DFT results

## YSc4N5 [Immm, orthorhombic], biaxial ε_∥ = +3%, (001) plane
GGA-PBE results
largest N–ligand distance in the first coordination shell: 2.392 angstrom
ε_⊥ (normal to the (001) plane): -1.242 %

## Ti5CN4 [Immm, orthorhombic], [001] axis strained uniaxially by -0.8%
GGA-PBE results
largest N–ligand distance in the first coordination shell: 2.148 angstrom
average transverse strain: 0.178 %

## Ga5N2As3 [Imm2, orthorhombic]
r²SCAN results
largest N–ligand distance in the first coordination shell: 2.137 angstrom

## HfTi4N5 [Immm, orthorhombic], under 12 GPa
GGA-PBE results
largest N–ligand distance in the first coordination shell: 2.177 angstrom
volumetric strain: -4.021 %